Simulation summary

BaGa2O4 (Cmc21), (130) surface, ending in O (out of GaO) over Ga (out of GaO) and Ba, from the bulk band edges; HSE06; VBM depth below vacuum: 7.02 eV
monoclinic AsGe2Hg2P3 (C2), vanadium-for-germanium substitution; HSE06; ε(0/-) − Ev: 0.17 eV; Ec − ε(0/-): 0.32 eV
Cu2HfTe2S (C2/m), Al on Hf's site, in the growth that favours it most; r2SCAN with HSE06 band edges; formation energy at the VBM for charge state 0: 0.90 eV; formation energy at the VBM for charge state -1: 0.92 eV
spinel manganese thiochromite (1 0 0) surface, half a layer of Mn termination above 2 S, from the bulk band edges; r2SCAN; EA: 4.94 eV
monoclinic S3SiSn (0 1 0) surface (P21/c), S termination above Sn; r2SCAN+rVV10; S surface-atom displacement along the outward normal, referenced to the slab center: 0.00 Å
monoclinic Pt6Si5 (P21/m), V_Si^0, Wyckoff 2e, x = 0.68, y = 0.25, z = 0.72, silicon-rich growth conditions; r2SCAN (remark: ends as Pt on Si's site beside a vacancy of Pt); E_form: 1.36 eV
β-BaCu4S3, Cl_S, 8f site at (0, 0.35, 0.55), most favorable growth conditions for the defect; r2SCAN with HSE06 band edges (remark: further charges may be stable; The perfect crystal gains by a distortion that a defect or a carrier set off in another calculation, so it is probably unstable at 0 K, and these numbers are for the undistorted form); E_form (EF at midgap): 1.20 eV
Ni0.2Mg0.8Au2F8 (P21/c), disordered solid solution; HSE06; calculated band gap: 4.04 eV
orthorhombic K3Na2P3Sn (Cmce), Na_Sn; HSE06; ε(2-/3-) − Ev: 1.55 eV; Ec − ε(2-/3-): 0.27 eV
rhombohedral C2CaNiO6 (10-14) surface (R-3), O termination above O and C; r2SCAN+U; O surface-atom displacement along the outward normal, referenced to the slab center: -0.13 Å
monoclinic AgO5PSn (C2/c), O_i; r2SCAN with HSE06 band edges (remark: further charges may be stable); emission linewidth at 300 K for hole capture by the -2 charge state: 0.53 eV
orthorhombic AgBr2Cs (0 0 1) surface (Cmcm), AgBr2Cs termination above AgBr2Cs, from the bulk band edges; r2SCAN+rVV10; VBM depth below vacuum: 5.36 eV
TiBi2 (Fddd), neutral Bi vacancy, site 16f at 0.12 0.29 0.12, Bi-rich; r2SCAN; E_form: 1.48 eV
C54 TiGe2 (Fddd), dilute Au solute; r2SCAN (remark: it replaces Ge; with a chemical potential of 0.0 eV for the replaced atom); ΔH_sol (elemental solute reference): 0.81 eV
rhombohedral MgO6Sc2Sn (11-20) surface (R3), O termination above 2 O, from the bulk band edges; HSE06; VBM depth below vacuum: 8.35 eV
orthorhombic Pd3S (Cmcm), Mn in dilute solid solution; r2SCAN (remark: it replaces Pd; with a chemical potential of -0.06 eV for the replaced atom); ΔH_sol (elemental solute reference): -0.82 eV
Mo5As4 (I4/m), Mo migration by the interstitial mechanism, path: the easiest that leads in all three directions; r2SCAN on a learned potential's paths; Em (3D): 3.77 eV
hexagonal BCo4U (0001) surface (P6/mmm), UCo2 termination above 3 Co and, on the other side, 3 Co termination above UB2; r2SCAN; surface energy averaged over both terminations: 2.29 J/m²; mean direction-averaged surface stress (tensile positive): 0.3 N/m
diamond cubic elemental silicon (Fd-3m), Si_i-Sb_Si associate; HSE06; ε(3+/2+) − Ev: 0.27 eV; Ec − ε(3+/2+): 0.87 eV
AlB2-type magnesium diboride, B–Mg antisite pair, charge: 0; r2SCAN; energy required to interchange two atoms on nearby lattice sites: 5.71 eV
C6H6NO6PZn (P21/m); r2SCAN+rVV10; electron affinity (EA) of a single layer: 3.10 eV; monolayer thickness excluding van der Waals radii: 7.94 Å; basal spacing of the crystal: 7.10 Å; closest interlayer contact distance: 1.96 Å
epsilon-Fe2N (P-31m), (0001) surface, ending in half a plane of N over 3 Fe; r2SCAN; N surface-atom displacement along the outward normal, referenced to the slab center: -0.27 Å
rhombohedral Au3S3Sb (R3c), P_S; r2SCAN with HSE06 band edges; ε(+/0) − Ev: 0.44 eV; Ec − ε(+/0): 1.57 eV; ε(0/-) − Ev: 1.02 eV; Ec − ε(0/-): 0.99 eV
cubic EuH3Pd (Pm-3m); r2SCAN; net magnetization: 1.39 μB/atom